- B2 TiCo (Pm-3m), Bi substituting for Ti, 1 in 16: r2SCAN density of states within about 0.4 eV of the Fermi level 0.606 states/eV per atom, spin polarisation near the Fermi level 67.63 %, net spin moment of the cell 15.88 μB, largest spin moment on one atom 1.463 μB
- Ca<sub>4</sub>Ir (Pm-3m, #221), neutral calcium vacancy defect (2-fold site), periodic cell with 40 atoms: mBEEF density of states within about 0.4 eV of the Fermi level 0.609 states/eV per atom
- Li<sub>2</sub>PdSb (F-43m, #216), neutral palladium on the lithium site (next to 4 Li and 4 Pd), periodic cell with 32 atoms: PBEsol density of states within about 0.4 eV of the Fermi level 0.325 states/eV per atom
- Nb<sub>3</sub>V<sub>2</sub>C<sub>2</sub>N<sub>3</sub> (P3m1, #156), neutral carbon vacancy defect (next to 3 Nb and 3 V), periodic cell with 40 atoms: HSE06 density of states within about 0.4 eV of the Fermi level 0.346 states/eV per atom